Q: What does transition-state theory on ωB97M-V//r²SCAN+rVV10 give for the reaction O-H* + Hf(NMe2)4 → O-Hf(NMe2)3* + HNMe2 (Hf(NMe2)4 = tetrakis(dimethylamido)hafnium) at a full inhibitor layer of imidazole (bound by imidazole + OH* → C3H3N2* + H2O; 3.3 per nm²), less one molecule per cell, on amorphous HfO2 with 6.7×10¹⁴ OH/cm² (1.19 nm² supercell, gas pressure 10 Pa) (remark: not checked against measurements; from a constrained structure, not a true saddle; one patch of a glass that a learned potential made; with estimated vibrations)?
A: The common logarithm of the net per-site reaction rate in s⁻¹ at 150 °C, competition from other reactions ignored is 4.1, the common logarithm of the net per-site reaction rate in s⁻¹ at 250 °C, competition from other reactions ignored is 4.1 and the common logarithm of the net per-site reaction rate in s⁻¹ at 350 °C, competition from other reactions ignored is 4.0.

Task: estimate the transition-state theory on optB88-vdW//r²SCAN+rVV10 result for the reaction C4H11O3Si* + H2O → Si(nBu)(OH)3 + OH* at a full inhibitor layer of butyltrihydroxysilane (bound by Si(nBu)(OH)3 → SiC4H11O3* + ½ H2; 5.1 per nm²) on clean Ru(0001) surface (1.57 nm² supercell, gas pressure 10 Pa) (remark: r2SCAN+rVV10 missed its lab check on layers' densities and losses; a lower path may exist; an upper limit).
Answer: common logarithm of the net per-site reaction rate in s⁻¹ at 150 °C, competition from other reactions ignored -6.2, common logarithm of the net per-site reaction rate in s⁻¹ at 250 °C, competition from other reactions ignored -4.9, common logarithm of the net per-site reaction rate in s⁻¹ at 350 °C, competition from other reactions ignored -4.0 and common logarithm of the net per-site reaction rate in s⁻¹ at 450 °C, competition from other reactions ignored -3.3

Task: estimate the transition-state theory on r²SCAN+rVV10 result for the reaction [C2H3O2]* + RuCpEt(CO)2 → [C2H3O2]Ru(C5H5)Et(CO)* + CO (RuCpEt(CO)2 = dicarbonyl(cyclopentadienyl)(ethyl)ruthenium) at a full inhibitor layer of acetic acid (bound by AcOH → C2H3O2* + ½ H2; 5.6 per nm²) on TiN (100), bare (1.78 nm² supercell, gas pressure 10 Pa) (remark: not checked against measurements; from a constrained structure, not a true saddle; the final products' energy is unknown; with estimated vibrations).
Answer: common logarithm of the net per-site reaction rate in s⁻¹ at 150 °C, competition from other reactions ignored -57.8, common logarithm of the net per-site reaction rate in s⁻¹ at 250 °C, competition from other reactions ignored -47.2 and common logarithm of the net per-site reaction rate in s⁻¹ at 350 °C, competition from other reactions ignored -39.9

Q: What does transition-state theory on optB88-vdW//r²SCAN+rVV10 give for the reaction O-H* + HfCl4 → O-HfCl3* + HCl at a full inhibitor layer of (dimethylamino)dimethyl(3,3,3-trifluoropropyl)silane (bound by SiMe2(C2H4CF3)(NMe2) + H* → SiC5H10F3* + C2H7N; 2.1 per nm²), less one molecule per cell, on amorphous SiO2 with 4.1×10¹⁴ OH/cm² (1.45 nm² supercell, gas pressure 10 Pa) (remark: not checked against measurements; one patch of a glass that a learned potential made; the slab has a lower form; with estimated vibrations)?
A: The common logarithm of the net per-site reaction rate in s⁻¹ at 150 °C, competition from other reactions ignored is 4.1, the common logarithm of the net per-site reaction rate in s⁻¹ at 250 °C, competition from other reactions ignored is 3.7 and the common logarithm of the net per-site reaction rate in s⁻¹ at 350 °C, competition from other reactions ignored is 3.1.

Task: estimate the transition-state theory on r²SCAN+rVV10 result for the reaction MoF6 → MoF5* + F* at a full inhibitor layer of (dimethylamino)trimethylsilane (bound by SiMe3(NMe2) → SiC5H14N* + ½ H2; 2.0 per nm²) on clean W(110) surface (1.48 nm² supercell, gas pressure 10 Pa) (remark: not checked against measurements; an unconfirmed saddle; the inhibitors move aside, over an unknown barrier; with estimated vibrations).
Answer: common logarithm of the net per-site reaction rate in s⁻¹ at 250 °C, competition from other reactions ignored 4.2, common logarithm of the net per-site reaction rate in s⁻¹ at 400 °C, competition from other reactions ignored 4.1 and common logarithm of the net per-site reaction rate in s⁻¹ at 550 °C, competition from other reactions ignored 4.1

Task: estimate the transition-state theory on rev-vdW-DF2//r²SCAN+rVV10 result for the reaction [C3H4F3S]* + HfCl4 → Cl* + [C3H4F3S]HfCl3 at a full inhibitor layer of CF3C2H4SH (bound by CF3C2H4SH → C3H4SF3* + ½ H2; 6.1 per nm²) on clean Cu(111) surface (1.48 nm² supercell, gas pressure 10 Pa) (remark: not checked against measurements; a higher saddle may lie on the way; a surface atom is drawn up, over an unknown barrier; an inhibitor lifts off the surface, over an unknown barrier; from a constrained structure, not a true saddle; the products lie above the transition state; the separated products may be too high; with estimated vibrations).
Answer: common logarithm of the net per-site reaction rate in s⁻¹ at 150 °C, competition from other reactions ignored -25.4, common logarithm of the net per-site reaction rate in s⁻¹ at 250 °C, competition from other reactions ignored -20.5 and common logarithm of the net per-site reaction rate in s⁻¹ at 350 °C, competition from other reactions ignored -17.2